Calculated properties

Calculations on Mo-doped Σ9 (221)[1-10] symmetric tilt grain boundary of fcc Ir (optimal segregation site, A = 0.89 nm² per solute atom) with DFT-r2SCAN yield a closest Mo-Ir separation at the solute atom of 2.63 Å, a Bader charge of solute Mo of 1.25 e and a volume of the Voronoi polyhedron around the Mo solute of 14.0 Å^3.